DFT (r2SCAN) predicts that the (100) surface of Ga3Ru4Sc (space group Im-3m) has a surface energy γ of 2.26 J/m².
DFT (r2SCAN) gives the (101) surface of Ga2AgLiTe4 (space group I-4) a surface energy γ of 0.33 J/m².
DFT (r2SCAN) gives the (100) surface of MgSc3C4 (space group Immm) a surface energy γ of 1.64 J/m².
r²SCAN+rVV10 gives the (321) surface of AuSr2Sb (space group Fm-3m) a surface energy γ of 0.74 J/m².
r²SCAN+rVV10 predicts that the (01-11) surface of δ-Sb2Te has a surface energy γ of 0.47 J/m².
DFT (r2SCAN) gives the (101) surface of TiBa3O5 (space group I4/mcm) (remark: may be polar) a surface energy γ of 0.93 J/m².
DFT (r2SCAN) gives the (011) surface of ZnCu2GeTe2S2 (space group P1) a surface energy γ of 0.46 J/m².
DFT (r2SCAN) predicts that the (110) surface of Ag2InGaTe4 (space group I-4) has a surface energy γ of 0.28 J/m².
r²SCAN+rVV10 gives the (111) surface of HgZr3O (space group Pm-3m) a surface energy γ of 1.71 J/m².
r²SCAN+rVV10 predicts that the (100) surface of Cd3Pd5 (space group I4/mmm) has a surface energy γ of 1.58 J/m².
r²SCAN+rVV10 predicts that the (11-20) surface of CaOHI (space group P63mc) has a surface energy γ of 0.40 J/m².
r²SCAN+rVV10 predicts that the (001) surface of MgBaTe2 (space group Pnma) has a surface energy γ of 0.50 J/m².
DFT (r2SCAN) gives the (10-1) surface of Ni7PtSi8 (space group P-1) (no spin) a surface energy γ of 1.85 J/m².
DFT (r2SCAN) gives the (100) surface of HfZrO (space group Pmn21) a surface energy γ of 1.92 J/m².
DFT (r2SCAN) predicts that the (021) surface of GaInTe3 (space group Cc) has a surface energy γ of 0.34 J/m².
DFT (r2SCAN) predicts that the (111) surface of AlHf4P (space group I422) has a surface energy γ of 2.21 J/m².
r²SCAN+rVV10 gives the (100) surface of Zn2HgPd5 (space group I4/mmm) a surface energy γ of 1.70 J/m².
DFT (r2SCAN) predicts that the (11-1) surface of NbO2F (space group Cc) has a surface energy γ of 0.66 J/m².
DFT (r2SCAN) gives the (111) surface of Ga11Se16 (space group P-4m2) a surface energy γ of 0.21 J/m².
DFT (r2SCAN) predicts that the (11-3) surface of Ru2Ni5 (space group C2/c) has a surface energy γ of 2.39 J/m².
DFT (r2SCAN) predicts that the (100) surface of IrBiO4 (space group C2/c) has a surface energy γ of 0.77 J/m².
r²SCAN+rVV10 predicts that the (001) surface of disulfur dinitride (space group P21/c) has a surface energy γ of 0.19 J/m².
r²SCAN+rVV10 predicts that the (221) surface of TiCa4N4 (space group P-1) has a surface energy γ of 1.33 J/m².
r²SCAN+rVV10 gives the (116) surface of CdSiBi2 (space group I-42d) a surface energy γ of 0.49 J/m².